Calculated properties

BaMgBiH (space group P4/nmm, No. 129) by PBEsol => formation energy -0.67 eV/atom